{"compound": "Zn0.125Cd0.875Te/Cd0.9375Mg0.0625Te on Zn0.25Cd0.75Te(001)", "method": "HSE06 with spin–orbit coupling", "conduction band offset of the second layer with respect to the first layer [eV]": 0.0163, "valence band offset of the first layer with respect to the second layer [eV]": 0.0285, "calculated energy gap of the first layer [eV]": 1.30, "calculated energy gap of the second layer [eV]": 1.35}